formula, system, method, remark, Fermi contact hyperfine coupling of ³⁹K [MHz], b for ³⁹K (A∥ = a + 2b) [MHz]
hexagonal GaN, "K_Ga center, charge +1, spin 3/2, about Cs symmetry, nucleus: K with 5 N at 2.36 to 3.20 Å, part of the defect, 2.36 Å from the atom with the most spin", PBEsol on HSE06 geometries, a state with opposed spins is lower; the ground state is unsure; the isotropic part lacks core polarization, 0.05, -0.94